formula, system, method, remark, result
α-cristobalite SiO2(101) surface with 4.9 single silanol groups per nm², "band of the O-H stretch of hydrogen-bonded OH bonded to Hf and Si (one mode per cell) at the reacting site before the step O-HfCl3* + H2O2 → O-HfCl2(OOH)* + HCl (earlier: HfCl4 binds at O-H and loses Cl as HCl), 1.6 nm² cell", PBEsol, "not checked against measurements; rough, from few k-points", total in-plane IR intensity per cell (both components added) 840 km/mol
H-terminated Si(100)-(2×1) (one H per dimer atom), "band of the bend of CH bonded to two C and Ru (mixed with the C-C stretch of CH bonded to two C and Ru; wag of CH2 bonded to two C; the highest in wavenumber of 5 such; one mode per cell) at the reacting site after the step Si-H* + Ru(EtCp)(dmpd) → Si-Ru(EtCp)* + Hdmpd (dmpd = 2,4-dimethylpentadienyl), 1.2 nm² cell", rev-vdW-DF2, not checked against measurements; the product may have lower forms, IIR per cell (E ⊥ surface) 5.7 km/mol
β-Si3N4(10-10) with 4.5 NH2 and 4.5 NH per nm², "band of the antisymmetric Si-N stretch of NH bonded to two Si (one mode per cell) at the reacting site after the step N-H* + SiMe3(NMe2) → N-SiMe3* + HNMe2, 1.3 nm² cell", HSE06-D3(BJ), not checked against measurements; the product may have lower forms, IIR per cell (E ⊥ surface) 160 km/mol
"(NH2 + H)/AlN(10-10) at full coverage (one NH2 atop each surface Al, one H atop each surface N)", "band of the rock of NH2 bonded to Al (2 modes per cell) at the reacting site before the step N-H* + Hf(NEtMe)4 → N-Hf(NEtMe)3* + HNEtMe, 0.9 nm² cell", rev-vdW-DF2, "not checked against measurements; less sure, as it couples to atoms that were held", IIR per cell (E ⊥ surface) 0.2 km/mol
amorphous InGaZnO4 surface model (OH coverage = 6.9 nm⁻²), "band of the umbrella of CH3 bonded to Si (2 modes per cell) at the reacting site before the step O-H* + O-SiMe2(NMe2)* → (O)2SiMe2* + HNMe2 (earlier: SiMe2(NMe2)2 binds at O-H and loses NMe2 as HNMe2), 1.2 nm² cell", PBEsol, "not checked against measurements; one small patch, and a learned potential made the glass; rough, from few k-points", total in-plane IR intensity per cell (both components added) 94 km/mol
hydroxylated monoclinic HfO2(-111) with terminal and bridging OH densities of 2.3 and 2.3 nm⁻² respectively, "band of the antisymmetric Hf-O stretch of O bonded to three Hf and Ti (mixed with the Hf-O stretch of O bonded to Hf and Ti; Ti-O stretch of O bonded to three Hf and Ti; one mode per cell) at the reacting site after the step O-H* + TiCl4 → O-TiCl3* + HCl, 1.3 nm² cell", PBEsol, "not checked against measurements; the product may have lower forms; less sure, as it couples to atoms that were held", IIR per cell (E ⊥ surface) 7.1 km/mol
"α-Al2O3(0001) (hydroxylated, bridging OH: 15.3 nm⁻²)", "band of the antisymmetric Mo-Cl stretch of Cl bonded to Mo (2 modes per cell) at the reacting site before the step O-MoCl4* + H2O → O-MoCl3(OH)* + HCl (earlier: MoCl5 binds at O-H and loses Cl as HCl), 1.4 nm² cell", r2SCAN+rVV10, "not checked against measurements; less sure, as it couples to atoms that were held", IIR per cell (E ⊥ surface) 1.5 km/mol
bare (110) surface of rutile SnO2, "band of the Mo-O stretch of O bonded to Mo and Sn (one mode per cell) at the reacting site after the step MoO2Cl2 → MoO2Cl* + Cl*, 1.3 nm² cell", r2SCAN+rVV10, not checked against measurements; the product may have lower forms, IIR per cell (E ⊥ surface) 21 km/mol
"hydroxylated monoclinic ZrO2(001), with 7.5 bridging OH per nm²", "band of the skeletal bend at Zr bonded to six O (mixed with the skeletal bend at Zr bonded to seven O; symmetric Hf-O stretch of O bonded to Hf and two Zr; one mode per cell) at the reacting site after the step O-H* + HfCl4 → O-HfCl3* + HCl, 1.1 nm² cell", PBEsol, "not checked against measurements; the product may have lower forms; rough, from few k-points", total in-plane IR intensity per cell (both components added) 22 km/mol
"ZB ZnS(110) at a coverage of 1 H2S per top-layer Zn (2/3 as H2S*, 1/3 as SH* + H*)", "band of the rock of SH2 bonded to Zn (mixed with the wag of SH2 bonded to Zn; the lower in wavenumber of 2 such; 2 modes per cell) at the reacting site before the step S-H* + HfCl4 → S-HfCl3* + HCl, 1.2 nm² cell", rev-vdW-DF2, not checked against measurements, IIR per cell (E ⊥ surface) 2.6 km/mol
uncovered (110) face of molybdenum, "band of the antisymmetric W-Cl stretch of Cl bonded to Mo and W (one mode per cell) at the reacting site before the step WCl4* → WCl3* + Cl* (earlier: WCl5 dissociates at its bond to Cl), 1.1 nm² cell", PBEsol, not checked against measurements, IIR per cell (E ⊥ surface) 0.1 km/mol
otherwise clean Si0.25Ge0.75(001)-2×1, "band of the bend of SiH bonded to three Ge (2 modes per cell) at the reacting site before the step H* + H* → H2(g) (at neighbouring atoms of two dimers in one row (Si-H and Si-H)), 2.5 nm² cell", PBEsol, "not checked against measurements; rough, from few k-points", total in-plane IR intensity per cell (both components added) 380 km/mol
H-terminated Si0.5Ge0.5(100)-(2×1) (one H per dimer atom), "band of the antisymmetric C-H stretch of CH3 bonded to C (6 modes per cell) at the reacting site after the step Si-H* + Hf(NEtMe)4 → Si-Hf(NEtMe)3* + HNEtMe, 1.2 nm² cell", PBEsol, "not checked against measurements; one random arrangement of the alloy; the product may have lower forms; rough, from few k-points", total in-plane IR intensity per cell (both components added) 110 km/mol
bare wurtzite ZnO(10-10), "band of the Mo-O stretch of O bonded to Mo and Zn (one mode per cell) at the reacting site after the step MoO2Cl2 → MoO2Cl* + Cl*, 1.3 nm² cell", PBEsol, "not checked against measurements; the product may have lower forms; rough, from few k-points", total in-plane IR intensity per cell (both components added) 440 km/mol
hydroxylated MgO(111) with 13.1 bridging OH groups per nm², "band of the O-H stretch of hydrogen-bonded OH bonded to three Mg (3 modes per cell) at the reacting site after the step O-H* + HfCl4 → O-HfCl3* + HCl, 0.9 nm² cell", PBEsol, not checked against measurements; the product may have lower forms, IIR per cell (E ⊥ surface) 300 km/mol
"bare In2O3(111) (bixbyite, Ia-3)", "band of the Hf-Cl stretch of Cl bonded to Hf (mixed with the In-O stretch of O bonded to Hf and two In; the higher in wavenumber of 2 such; one mode per cell) at the reacting site after the step HfCl4 → HfCl3* + Cl*, 1.8 nm² cell", rev-vdW-DF2, not checked against measurements; the product may have lower forms, IIR per cell (E ⊥ surface) 9.6 km/mol